Formula  Symmetry  Case  measured  Method  Remark  Result
In9Ir2La  P6/mmm, hexagonal  -  -  HSE06  doubtful: it includes the strain energy of another functional's geometry  enthalpy of formation -0.32 eV atom⁻¹
BaCaRuInO6  F-43m  -  -  MVS  not the ground state  conduction-band effective mass 1.62 mₑ
Sn2Si5  R3m  -  -  GGA-PBEsol  -  ρ 3.763 g/cm^3; average nearest-neighbor distance ⟨dNN⟩ 2.422 angstrom; lattice parameter a 4.064 angstrom; cell length c 69.92 angstrom; mean distance between the tin site and the 4 closest atoms 2.576 angstrom
Cs2KTiF6  Fm-3m  -2.25% biaxial strain in the (111) plane  -  LDA  doubtful: the average over energy may be far from the value at the Fermi level itself, and can even change the other way  DOS near EF (about ±0.2 eV) 0.811 states/eV per atom
barium titanate (BaTiO3)  Pm-3m, cubic  under an applied pressure of 12 GPa  BaTiO3 (P4mm) at ambient pressure: longitudinal speed of sound = 5.65 km/s (293 K, sample density 5.5 g/cm3), transverse speed of sound = 3160 m/s (298 K, poled ceramic, constant D)  PET-OMat-S (machine-learned potential)  -  aggregate compressional wave velocity VP 7.744 km s⁻¹; isotropic aggregate VS 4.460 km s⁻¹; Debye temperature from elastic constants 638.8 K
FeCo6Pt7  C2/m  -  -  EAM (force field)  -  VRH shear modulus G 64.83 GPa; Young's modulus (Voigt–Reuss–Hill average) 178.0 GPa; polycrystalline Poisson's ratio ν (Hill average) 0.373; aggregate compressional wave velocity VP 4.417 km s⁻¹; isotropic aggregate VS 1.991 km s⁻¹; Debye temperature from elastic constants 285.2 K
N2NbZr  C2/m, monoclinic  -  -  r²SCAN  -  DOS near EF (about ±0.4 eV) 0.388 states/eV per atom
AgAlHfPd  P42/mmc, tetragonal  -  -  r²SCAN  doubtful  energy relative to the F-43m ordering 9.999 meV atom⁻¹
Mg2N4SiSn  I-4, tetragonal  +1% strain applied along the [001] axis  -  HSE06@PBE  -  theoretical E_gap 3.38 eV
Cu2LiMgSc8Zn4  P2/m, monoclinic  -  -  PET-OMat-S (machine-learned potential)  -  B0 67 GPa
AgGaNiPd  Pmmm, orthorhombic  -  -  GGA-PBEsol  doubtful: it relaxed to a cell whose proportions differ from the given one's by over 8%  B0 167 GPa
C2In13  R-3m, rhombohedral  -  -  PET-OMat-S (machine-learned potential)  -  lowest optical-branch frequency at the BZ center (negative for an imaginary mode) 21.94 1/cm
CuO6Pb2W  Fm-3m, cubic  -  -  PBEsol+DMFT  -  long-time d-shell moment in the paramagnet (maximum over sites) 0.912 μB; largest equal-time local magnetic moment of any d shell 0.967 μB
Al2La4O  I4/mmm, tetragonal  [110], [001] shear strain component = +2.4%  -  HSE06  -  theoretical E_gap 0.00 eV
Nb6Ga2C  I4/mmm  -  -  BLYP  -  DOS near EF (about ±0.2 eV) 0.668 states/eV per atom
CaCl6In  Fm-3m, cubic  -  -  GGA-PBEsol  -  B0 28 GPa
Rh2SnU2  P4/mbm, tetragonal  +1.5% isotropic strain within the (001) plane  -  r²SCAN  -  magnetic moment 0.79 μB per atom
HfZrTi2Ni4Si4  Cm  -  -  PET-OMAD-S (machine-learned potential)  doubtful: it relaxed to a cell whose proportions differ from the given one's by over 8%  V/N 14.2 Å³ per atom
Mo4Zr  I4/m  -  -  WC  -  theoretical E_gap 0.00 eV
Y2CuAl  P4/mmm  -  -  GGA-PBEsol  -  enthalpy of formation -0.33 eV atom⁻¹
CsCl-type InPd  -  -  -  vdW-DF-cx  -  DOS near EF (about ±0.2 eV) 0.361 states/eV per atom; average electron speed at the Fermi level 9.730 10⁵ m/s
Au2In4Pd  R-3m, rhombohedral  -  -  optB88-vdW  -  DOS near EF (about ±0.2 eV) 0.380 states/eV per atom
Pd5Si2  C2/c, monoclinic  -  -  MACE-MPA-0 (machine-learned potential)  -  lowest optical-branch frequency at the BZ center (negative for an imaginary mode) 50.57 1/cm
CuFe6Ni7  P4/mmm, tetragonal  under an applied pressure of 1.5 GPa  -  r²SCAN  -  magnetic moment 1.54 μB per atom
Li3CrO8  I-42m  -  -  PBEsol+SOC  -  magnetic moment 0.08 μB per atom
carbon disulfide (CS2)  Cmce, orthorhombic  under an applied pressure of 4 GPa  -  LDA  -  B0 32 GPa
hafnium germanate (HfGeO4)  Pmmn, orthorhombic  -  -  GGA-PBEsol  -  enthalpy of formation -2.49 eV atom⁻¹
CsRb2CdF5  Immm  -1.5% biaxial strain in the (100) plane  -  HSE06  -  V/N 21.1 Å³ per atom
Co4Ga3Al  R-3m  -  -  HSE06  -  theoretical E_gap 0.00 eV
CoInMgZr  F-43m, cubic  -  -  HSEsol  -  V/N 16.3 Å³ per atom
BrCa2N2  C2/c, monoclinic  -0.5% isotropic strain within the (010) plane  -  GGA-PBEsol  -  theoretical E_gap 0.00 eV
GaNi2Ti  P4/mmm, tetragonal  lattice parameters set to TiNi2Al values  -  BEEF-vdW  -  theoretical E_gap 0.00 eV